Calculated properties

[r²SCAN] Ag₂Sc₄O (space group I4/mmm), no spin: calculated Eg = 0.00 eV
[HSE06] Ti₃SrO₇ (space group P2₁/m): volume per atom = 12.1 Å³ per atom
[r²SCAN] Ti₄ZnN₃ (space group P6₃/mmc), (101̄2) surface: WF = 3.29 eV
[r²SCAN+rVV10] K₂SiAs₂ (space group Ibam): calculated Eg = 1.30 eV
[r²SCAN] Ti₂ZrH₄ (space group Fd3̄m): volumetric mass density = 4.73 g/cm³, E_hull (compound itself excluded from the hull) = -20 meV per atom, cohesive energy = 4.02 eV/atom, Fermi-level density of states = 0.05 per eV per atom
[r²SCAN+rVV10] AuLa₄Te₃ (space group Cmmm): volumetric mass density = 7.14 g/cm³, E_hull (compound itself excluded from the hull) = 22 meV per atom, cohesive energy = 5.08 eV/atom, Fermi-level density of states = 0.70 per eV per atom
[HSE06] SiAs4Te7 (space group P-3m1): calculated Eg = 0.33 eV
[r²SCAN] Fe₂Gd₂I (space group P6₃/mmc) (remark: the magnetic order is undecided): maximum magnetic moment on an individual atom = 7.37 μB, magnetization = 1.08 T, Fermi-level spin polarization magnitude = 49 %, lowest energy among non-FM spin configurations, referenced to FM = -142 meV per magnetic atom